GaVO$_{2}$(11-20) surface (No. 166), 8.3 Å film | r2SCAN | average distance from each atom to its closest neighbor 1.954 Å | geometric slab thickness excluding atomic radii 7.056 Å | minimum distance between any two atoms 1.858 Å
LaCaPTe(11-20) surface (No. 160), 19.5 Å film | HSE06 | average distance from each atom to its closest neighbor 2.954 Å | geometric slab thickness excluding atomic radii 17.85 Å | minimum distance between any two atoms 2.763 Å
KAcSeTe (R3m), (11-20) surface, 7.0 Å film | HSE06 | average distance from each atom to its closest neighbor 3.143 Å | geometric slab thickness excluding atomic radii 5.035 Å | minimum distance between any two atoms 2.934 Å
ScRbGeBr$_{6}$(11-20) surface (No. 149), 10.5 Å film | PBEsol | average distance from each atom to its closest neighbor 2.656 Å | geometric slab thickness excluding atomic radii 10.55 Å | minimum distance between any two atoms 2.468 Å
LaScP (I4/mmm), (100) surface, 8.3 Å film | r2SCAN | average distance from each atom to its closest neighbor 2.859 Å | geometric slab thickness excluding atomic radii 6.663 Å | minimum distance between any two atoms 2.681 Å
GaCoSc$_{2}$(110) surface (No. 225), 6.8 Å film | PBEsol (remark: not the ground state) | average distance from each atom to its closest neighbor 2.680 Å | geometric slab thickness excluding atomic radii 4.687 Å | minimum distance between any two atoms 2.482 Å
ZrScTe(001) surface (No. 129), 7.9 Å film | r2SCAN | average distance from each atom to its closest neighbor 2.917 Å | geometric slab thickness excluding atomic radii 5.050 Å | minimum distance between any two atoms 2.914 Å
Ti5Co6Cu (Immm), (001) surface, 18.1 Å film | r2SCAN | average distance from each atom to its closest neighbor 2.446 Å | geometric slab thickness excluding atomic radii 16.54 Å | minimum distance between any two atoms 2.303 Å
In2Al3P4Sb (R3m), (11-20) surface, 4.1 Å film | HSE06 | average distance from each atom to its closest neighbor 2.384 Å | geometric slab thickness excluding atomic radii 3.018 Å | minimum distance between any two atoms 2.286 Å
ZrSeTe (No. 8), 2D form, 1 layer | r2SCAN+D3(BJ) | average distance from each atom to its closest neighbor 2.754 Å | vertical height h between the lowest and highest atoms 3.668 Å | length of lattice vector a 3.893 Å | b-axis length 13.51 Å
Ta$_{2}$Se (No. 129), 2D form, 2 layers | r2SCAN+D3(BJ) | average distance from each atom to its closest neighbor 2.721 Å | vertical height h between the lowest and highest atoms 17.12 Å | average interlayer distance d 9.902 Å
Fr3OI (P63/mmc), (10-10) surface, 21.1 Å film | r2SCAN | average distance from each atom to its closest neighbor 3.126 Å | geometric slab thickness excluding atomic radii 18.83 Å | minimum distance between any two atoms 2.851 Å
Bi$_{2}$SeO$_{6}$(110) surface (No. 68), 5.3 Å film | HSE06 | average distance from each atom to its closest neighbor 1.853 Å | geometric slab thickness excluding atomic radii 4.928 Å | minimum distance between any two atoms 1.608 Å
Ge2C (I-4m2), (100) surface, 5.2 Å film | r2SCAN | average distance from each atom to its closest neighbor 2.055 Å | geometric slab thickness excluding atomic radii 4.780 Å | minimum distance between any two atoms 1.929 Å
Sr4In2Ga, (10-11) film, about 14 Å thick (on the ordered crystal's own axes), with La for the outermost Sr | PBEsol | average distance from each atom to its closest neighbor 3.260 Å | vertical height h between the lowest and highest atoms 12.32 Å | nearest-neighbor distance between a substituted site and the rest of the film 3.062 Å
AuTa$_{8}$(001) surface (No. 139), 6.8 Å film | r2SCAN | average distance from each atom to its closest neighbor 2.764 Å | geometric slab thickness excluding atomic radii 5.338 Å | minimum distance between any two atoms 2.717 Å
InPd$_{2}$(001) surface (No. 62), 16.5 Å film | r2SCAN | average distance from each atom to its closest neighbor 2.718 Å | geometric slab thickness excluding atomic radii 15.08 Å | minimum distance between any two atoms 2.604 Å
GaNiLa$_{2}$Si$_{2}$(100) surface (No. 44), 6.2 Å film | r2SCAN | average distance from each atom to its closest neighbor 2.624 Å | geometric slab thickness excluding atomic radii 4.539 Å | minimum distance between any two atoms 2.337 Å
ZnAg$_{2}$La, film with its surfaces parallel to the (11-20) planes, about 11 Å thick (on the ordered crystal's own axes), with Li for the outermost Ag | PBEsol | average distance from each atom to its closest neighbor 2.754 Å | vertical height h between the lowest and highest atoms 10.09 Å | nearest-neighbor distance between a substituted site and the rest of the film 2.648 Å
Al$_{3}$NiTi$_{2}$, film with its surfaces parallel to the (10-10) planes, about 9 Å thick (on the ordered crystal's own axes), with Pt for the outermost Al | PBEsol | average distance from each atom to its closest neighbor 2.539 Å | vertical height h between the lowest and highest atoms 7.344 Å | nearest-neighbor distance between a substituted site and the rest of the film 2.473 Å
Zn$_{4}$Pd$_{3}$Mg$_{2}$(010) surface (No. 12), 5.9 Å film | r2SCAN | average distance from each atom to its closest neighbor 2.591 Å | geometric slab thickness excluding atomic radii 4.207 Å | minimum distance between any two atoms 2.531 Å
Sc$_{2}$S$_{3}$ (No. 164), 2D form, 2 layers | HSE06+D3 | average distance from each atom to its closest neighbor 2.519 Å | vertical height h between the lowest and highest atoms 14.93 Å | average interlayer distance d 9.105 Å
Co4Zn (I4/m), (110) surface, 3.9 Å film | r2SCAN | average distance from each atom to its closest neighbor 2.327 Å | geometric slab thickness excluding atomic radii 2.731 Å | minimum distance between any two atoms 2.297 Å
CsSbF$_{4}$(100) surface (No. 5), 3.8 Å film | HSE06 | average distance from each atom to its closest neighbor 2.132 Å | geometric slab thickness excluding atomic radii 2.571 Å | minimum distance between any two atoms 1.918 Å
Cu$_{3}$RuY$_{4}$(110) surface (No. 123), 12.0 Å film | r2SCAN | average distance from each atom to its closest neighbor 2.867 Å | geometric slab thickness excluding atomic radii 9.861 Å | minimum distance between any two atoms 2.753 Å
Zr2NbPd (P4/mmm), (110) surface, 9.5 Å film | r2SCAN | average distance from each atom to its closest neighbor 2.800 Å | geometric slab thickness excluding atomic radii 7.264 Å | minimum distance between any two atoms 2.769 Å
Y6MnSn2 (P-62m), (10-10) facet, 7.0 Å slab | r2SCAN | average distance from each atom to its closest neighbor 3.044 Å | geometric slab thickness excluding atomic radii 5.400 Å | minimum distance between any two atoms 2.983 Å
AgPdF$_{4}$, film with its surfaces parallel to the (100) planes, about 11 Å thick ({110} on the underlying tetragonal axes), with Br for the outermost F | PBEsol | average distance from each atom to its closest neighbor 2.105 Å | vertical height h between the lowest and highest atoms 10.90 Å | nearest-neighbor distance between a substituted site and the rest of the film 2.430 Å
Sc$_{2}$AsS(10-10) surface (No. 166), 10.8 Å film | r2SCAN | average distance from each atom to its closest neighbor 2.574 Å | geometric slab thickness excluding atomic radii 10.11 Å | minimum distance between any two atoms 2.470 Å
Hf$_{3}$Sb(110) surface (No. 82), 15.7 Å film | r2SCAN | average distance from each atom to its closest neighbor 2.873 Å | geometric slab thickness excluding atomic radii 13.88 Å | minimum distance between any two atoms 2.822 Å
Zn$_{2}$Au$_{5}$(001) surface (No. 15), 7.3 Å film | r2SCAN | average distance from each atom to its closest neighbor 2.592 Å | geometric slab thickness excluding atomic radii 5.540 Å | minimum distance between any two atoms 2.529 Å
TiHfGe(10-10) surface (No. 189), 12.1 Å film | r2SCAN | average distance from each atom to its closest neighbor 2.658 Å | geometric slab thickness excluding atomic radii 10.64 Å | minimum distance between any two atoms 2.570 Å